r2SCAN ΔSCF on r2SCAN+rVV10 geometries gives a surface W atom (bonded to 10 W, and to 2 N of the adsorbate; level with the adsorbate-free surface's top heavy atom; one of 2 alike) beside reacted N2O (split into N2 (on W) and O (on W)) on bare W(110) (coverage 0.88 per nm²) (remark: its lab check passed, but had no case like this; other products may be lower) a core-level W 4f7/2 binding energy (from the Fermi level, calibrated to one measured line) of 31.46 eV, a core-level W 4f7/2 binding-energy shift (relative to the substrate's own line) of 0.07 eV, an initial-state part of the W 4f7/2 shift (relative to the substrate's own line) of 0.26 eV and a final-state (screening) part of the W 4f7/2 shift (relative to the substrate's own line) of -0.19 eV.